First-principles data

We ran HSE06 hybrid DFT on CsNaGe2F6 [Pm] and found that its min. optical phonon freq. at Γ (imag. as negative) is 36.72 cm-1.